DFT results

Q: What does r2SCAN+rVV10 give for Nb2 cluster adsorbed on monolayer MoTe2 (most stable 3D or vertical isomer) (remark: the heaped form may be barely stable, or a saddle)?
A: The shortest Nb-Nb distance within the cluster is 2.03 Å, the shortest distance to a surface Te atom is 2.87 Å, the net Bader charge on the cluster is 0.42 e, the net Hirshfeld spin moment on the cluster is 2.1 μB and the adhesion energy against the free cluster frozen in this shape (positive if bound) is 1.44 eV.

Q: What does r2SCAN+rVV10 give for a 3-atom Nb cluster on Ag(111) (lowest flat-lying form)?
A: The shortest Nb-Nb distance within the cluster is 2.41 Å, the shortest distance to a surface Ag atom is 2.82 Å, the net Bader charge on the cluster is 1.07 e, the net Hirshfeld spin moment on the cluster is 0.0 μB and the adhesion energy against the free cluster frozen in this shape (positive if bound) is 6.07 eV.

Q: What does r2SCAN+rVV10 give for Nb_2 on F-terminated TiN(111), F filling every site of the next N layer (lowest-energy configuration found, surface reaction allowed) (remark: it reacts with the surface, and a lower structure may well be missing; an idealized termination)?
A: The shortest Nb-Nb distance within the cluster is 2.41 Å, the shortest distance to a surface F atom is 1.97 Å, the net Bader charge on the cluster is 1.22 e, the net Hirshfeld spin moment on the cluster is 0.0 μB and the adhesion energy against the free cluster frozen in this shape (positive if bound) is 4.92 eV.

Q: What does r2SCAN+rVV10 give for a 2-atom Nb cluster on bare TiC(100) (lowest flat-lying form)?
A: The shortest Nb-Nb distance within the cluster is 2.38 Å, the shortest distance to a surface C atom is 2.14 Å, the net Bader charge on the cluster is 1.42 e, the net Hirshfeld spin moment on the cluster is 0.0 μB and the adhesion energy against the free cluster frozen in this shape (positive if bound) is 6.97 eV.

Task: estimate the r2SCAN+rVV10 result for cluster of 6 Nb atoms on Al(111) (lowest-energy flat-lying configuration).
Answer: shortest Nb-Nb distance within the cluster 2.29 Å, shortest distance to a surface Al atom 2.62 Å, net Hirshfeld spin moment on the cluster 0.7 μB and adhesion energy against the free cluster frozen in this shape (positive if bound) 14.29 eV

Task: estimate the r2SCAN+rVV10 result for a 6-atom Nb cluster on the bare m-HfO2(-111) surface (most stable 3D or vertical isomer).
Answer: shortest Nb-Nb distance within the cluster 2.29 Å, shortest distance to a surface O atom 2.14 Å, net Bader charge on the cluster 1.14 e, net Hirshfeld spin moment on the cluster 0.1 μB and adhesion energy against the free cluster frozen in this shape (positive if bound) 8.74 eV

Task: estimate the r2SCAN+rVV10 result for cluster of 5 Nb atoms on Pt(111) (most stable 3D or vertical isomer) (remark: the program warned about an electronic state).
Answer: shortest Nb-Nb distance within the cluster 2.57 Å, shortest distance to a surface Pt atom 2.54 Å, net Bader charge on the cluster 3.50 e, net Hirshfeld spin moment on the cluster 1.8 μB and adhesion energy against the free cluster frozen in this shape (positive if bound) 18.33 eV